Simulation summary

L12 PdCu3 in #221 by SevenNet-l3i5 (machine-learned potential) -> bulk elastic modulus 152 GPa
Ti2ZrN3 in #139 by DFT-PBEsol -> bulk elastic modulus 276 GPa
YKF2I2 in #160 by SevenNet-l3i5+D3(BJ) (machine-learned potential) -> bulk elastic modulus 30 GPa
Al2CoLi in #225 by DFT-r2SCAN -> bulk elastic modulus 119 GPa
V2WTi2C5 in R-3m by MACE-MPA-0 (machine-learned potential) -> bulk elastic modulus 323 GPa
luzonite-type InGa3N4 by PET-OMAD-S (machine-learned potential) -> bulk elastic modulus 165 GPa
CaSi6 in #63 by PET-OMat-S (machine-learned potential) -> bulk elastic modulus 71 GPa
RuBiO3 in #161 by MACE-MPA-0 (machine-learned potential) -> bulk elastic modulus 123 GPa
FeMnB8 in P2/m by SevenNet-l3i5 (machine-learned potential) -> bulk elastic modulus 246 GPa
V2WMo in Fm-3m by vdW-DF -> bulk elastic modulus 225 GPa
Mg3Sc in #221 by AM05 -> bulk elastic modulus 45 GPa
Al4Ni3 in #8 by MEAM (force field) (remark: doubtful: it relaxed to a cell whose proportions differ from the given one's by over 8%) -> bulk elastic modulus 120 GPa
VZr3C4 in #221 by DFT-PBEsol -> bulk elastic modulus 245 GPa
CoCuAl in I4mm by DFT-PBEsol -> bulk elastic modulus 174 GPa
CuPt-ordered Ga2PAs by DFT (LDA) -> bulk elastic modulus 81 GPa
6H-PbI2 by r²SCAN+rVV10 -> bulk elastic modulus 14 GPa [experiment: PbI2 (P-3m1): bulk modulus = 15.3 GPa]
Ti2Sr2P2OF2 in #139 by SevenNet-0 (machine-learned potential) -> bulk elastic modulus 85 GPa
HfGeO4 in #113 by SevenNet-0 (machine-learned potential) -> bulk elastic modulus 198 GPa [experiment: HfGeO4 (I41/a): bulk modulus = 242 GPa]
Be3HgS3Se in #156 by PET-OMat-S+D3(BJ) (machine-learned potential) -> bulk elastic modulus 79 GPa
Sc2CF2 in #164 by SevenNet-l3i5 (machine-learned potential) -> bulk elastic modulus 65 GPa
CoCrBe2 in #225 by DFT-PBEsol -> bulk elastic modulus 169 GPa
TiTaWSi6 in P2 by SevenNet-l3i5 (machine-learned potential) -> bulk elastic modulus 177 GPa
CuZn3O4 in P3m1 by MACE-MPA-0 (machine-learned potential) -> bulk elastic modulus 128 GPa
ZnLiP in #216 by DFT-PBEsol (remark: doubtful: the result may have an error that comes from the set-up or the analysis) -> bulk elastic modulus 52 GPa
Pd in Fm-3m by DFT (LDA) -> bulk elastic modulus 227 GPa [experiment: bulk modulus = 180.8 GPa (298 K, isothermal)]
Mg in R-3m by DFT (LDA) -> bulk elastic modulus 42 GPa [experiment: Mg (P63/mmc): bulk modulus = 36 GPa (polycrystal, 293 K)]
CsTlFBr in P4mm by PET-MAD-S 1.6 (machine-learned potential) -> bulk elastic modulus 15 GPa
Sn7Si in #215 by PET-MAD-S 1.6 (machine-learned potential) -> bulk elastic modulus 42 GPa
wurtzite SiGe in #186, wurtzite-type initial configuration by DFT-PBE -> bulk elastic modulus 75 GPa
cubic perovskite PbBaO3 by DFT-PBEsol -> bulk elastic modulus 113 GPa
Fe3RuPtNi in P3m1 by MACE-MPA-0 (machine-learned potential) (remark: not the ground state) -> bulk elastic modulus 194 GPa
NiIrSi2 in #6 by MACE-MPA-0 (machine-learned potential) -> bulk elastic modulus 178 GPa